Calculated properties

Within ωB97M-V//r²SCAN+rVV10, bis(acetylacetonato)dicarbonylruthenium adsorbed on a full inhibitor layer of bis(dimethylamino)dimethylsilane (bound by SiMe2(NMe2)2 + H* → SiC4H12N* + C2H7N; 2.1 per nm²) on OH-terminated amorphous SiO2 (4.1 OH nm⁻²) (in-plane cell area 1.45 nm²) (remark: not checked against measurements; one patch of a glass that a learned potential made; the slab has a lower form) is found to have a molecular E_ads, negative for exothermic adsorption of -0.87 eV. Within ωB97M-V//r²SCAN+rVV10, tricarbonyl(trimethylenemethane)ruthenium adsorbed on a full inhibitor layer of acetic acid (bound by AcOH + NH2* → C2H3O2* + NH3; 4.3 per nm²) on a-Si3N4 with 4.3 NH2/nm² and 4.3 NH/nm² (in-plane cell area 1.16 nm²) (remark: not checked against measurements; one patch of a glass that a learned potential made; the slab has a lower form) is found to have a molecular E_ads, negative for exothermic adsorption of -0.73 eV. (1-ethyl-1,4-cyclohexadiene)(ethylbenzene)ruthenium adsorbed on a full inhibitor layer of butylphosphonic acid (bound by BuPO3H2 → PC4H10O3* + ½ H2; 5.6 per nm²) on bare TiN(100) (1.78 nm² cell) was studied in optB88-vdW//r²SCAN+rVV10 (remark: not checked against measurements; its electronic state is in doubt), where its molecular E_ads, negative for exothermic adsorption equals -0.70 eV. 1,2,4-triazole adsorbed on OH-terminated amorphous Al2O3 (7.2 OH nm⁻²) (in-plane cell area 1.11 nm²) was studied in optB88-vdW//r²SCAN+rVV10 (remark: not checked against measurements; includes a surface proton's move; one patch of a glass that a learned potential made; the slab has a lower form), where its molecular E_ads, negative for exothermic adsorption equals -1.56 eV. Tetrakis(tert-butoxo)hafnium adsorbed on a full inhibitor layer of trimethoxy(propyl)silane (bound by Si(nPr)(OMe)3 → SiC6H15O3* + ½ H2; 1.9 per nm²) on clean Ru(0001) surface (in-plane cell area 1.57 nm²) was studied in r²SCAN+rVV10 (remark: not checked against measurements), where its molecular E_ads, negative for exothermic adsorption equals -1.01 eV. Within optB88-vdW//r²SCAN+rVV10, MoOCl4 adsorbed on a full inhibitor layer of butylphosphonic acid (bound by BuPO3H2 → PC4H10O3* + ½ H2; 5.9 per nm²) on clean Mo(110) surface (in-plane cell area 1.54 nm²) (remark: not checked against measurements; the adsorbed precursor is ionized, so this holds only at about one per cell) is found to have a molecular E_ads, negative for exothermic adsorption of -1.84 eV. 1-octanethiol adsorbed on clean W(110) surface (in-plane cell area 1.48 nm²) was studied in r²SCAN+rVV10, where its molecular E_ads, negative for exothermic adsorption equals -2.61 eV. Within r²SCAN+rVV10, tetrakis(tert-butoxo)hafnium adsorbed on a full inhibitor layer of butylphosphonic acid (bound by BuPO3H2 + OH* → PC4H10O3* + H2O; 3.3 per nm²), less one molecule per cell, on amorphous HfO2 with 6.7 OH per nm² (1.19 nm² cell) (remark: not checked against measurements; crowded by its periodic images; one patch of a glass that a learned potential made) is found to have a molecular E_ads, negative for exothermic adsorption of -1.27 eV. HfCl4 adsorbed on a full inhibitor layer of 1-octanethiol (bound by OctSH → C8H17S* + ½ H2; 6.1 per nm²), less one molecule per cell, on clean Cu(111) surface (in-plane cell area 1.48 nm²) was studied in optB88-vdW//r²SCAN+rVV10 (remark: not checked against measurements), where its molecular E_ads, negative for exothermic adsorption equals -0.77 eV. MoO2Cl2 adsorbed on a full inhibitor layer of aniline (bound by aniline → C6H6N* + ½ H2; 2.0 per nm²), less one molecule per cell, on clean Co(0001) surface (in-plane cell area 1.47 nm²) was studied in optB88-vdW//r²SCAN+rVV10 (remark: not checked against measurements), where its molecular E_ads, negative for exothermic adsorption equals -2.71 eV. Within optB88-vdW//r²SCAN+rVV10, tetrakis(dimethylamido)hafnium adsorbed on W native oxide, modeled as a-WO3 with 4.1 OH/nm² (in-plane cell area 1.46 nm²) (remark: not checked against measurements; one patch of a glass that a learned potential made) is found to have a molecular E_ads, negative for exothermic adsorption of -2.04 eV.